Computed values

Compound & Symmetry & Method & Result \\
\hline
Mo2TiSi3 & Amm2 & hybrid DFT (HSE06) & average volume per atom 14 A^3/atom \\
AgZnAsO4 & I-4 & MACE-MPA-0 (machine-learned potential) & B0 51 GPa \\